DFT results

When Sr2PdPt3Ga4 (P-4m2) is calculated with r²SCAN, the bulk modulus is 103 GPa.

When Pb2Se5 (P1) is calculated with r2SCAN+rVV10, the bulk modulus is 30 GPa.

We ran r2SCAN+rVV10 on PdPtSe4 (P2/m) and found that its bulk modulus is 57 GPa.

We ran r²SCAN on BaMg2Sn2O7 (I4/mmm) and found that its bulk modulus is 155 GPa.